{"formula": "t-hafnium(IV) oxide", "xc": "HSE06@PBE", "calculated E_gap [eV]": 6.48, "experimental value": "HfO2 (monoclinic, P21/c): band gap = 6.0 eV (approximate)"}
{"formula": "Al2InP3", "sg": "I-4m2, #119", "xc": "HSE06@PBE", "calculated E_gap [eV]": 2.22}